Cd2Ca5 (space group C2/c) / DFT (LDA) / DOS within ~0.4 eV of EF 0.966 states/eV per atom
V2Pt2S6TeSe (space group P1), spins ferromagnetic / r²SCAN+D3(BJ) / DOS within ~0.4 eV of EF 0.246 states/eV per atom / spin polarisation near the Fermi level 55.76 % / max. atomic spin moment ms 1.228 Bohr magnetons
Al2GaN2As (space group P3m1) / LAK / DOS within ~0.4 eV of EF 0.099 states/eV per atom
NiVSi (space group Pnma), -3% (010) biaxial strain / DFT (r2SCAN) / DOS within ~0.4 eV of EF 0.757 states/eV per atom / mean biaxial stress (tension positive) -8.316 GPa
MoSnO4 (space group I4_1md) / DFT (r2SCAN) / DOS within ~0.4 eV of EF 0.157 states/eV per atom / spin polarisation near the Fermi level 99.40 % / max. atomic spin moment ms 1.774 Bohr magnetons
Nb3Si5C8 (space group P3m1), uniaxial strain ∥ [1-100]: +2.4%, transverse dimensions constant / DFT (r2SCAN) / DOS within ~0.4 eV of EF 0.322 states/eV per atom / strain-induced change in total energy 8.227 meV per atom / stress along the uniaxial loading direction (positive for tension) 9.244 GPa
Hf5Ge3 (space group P6_3/mcm), under 4 GPa / DFT (PBEsol) / DOS within ~0.4 eV of EF 0.475 states/eV per atom
PtSn2NbTe7Se (space group Pm), uniaxial [001] strain of -1.5% / DFT (PBEsol) / DOS within ~0.4 eV of EF 0.555 states/eV per atom / strain-induced change in total energy 1.245 meV per atom / stress along the uniaxial loading direction (positive for tension) -0.900 GPa
In2AuIr11Sc2 (space group I4/mmm), at the lattice parameters of Sc2Pt11AuIn2 / DFT (r2SCAN) / DOS within ~0.4 eV of EF 0.903 states/eV per atom
Sn3Co8Cu4Si (space group R-3m) / DFT (r2SCAN) / DOS within ~0.4 eV of EF 0.918 states/eV per atom / spin polarisation near the Fermi level -54.20 % / max. atomic spin moment ms 1.157 Bohr magnetons
Ni8B3C (space group P422), +2.4% biaxial strain in the (110) plane / hybrid DFT (HSE06) / DOS within ~0.4 eV of EF 0.356 states/eV per atom / strain-induced change in total energy 11.86 meV per atom / mean biaxial stress (tension positive) 9.069 GPa
molybdenum trisulphide (MoS3) (space group P-42_1m) / WC / DOS within ~0.4 eV of EF 0.610 states/eV per atom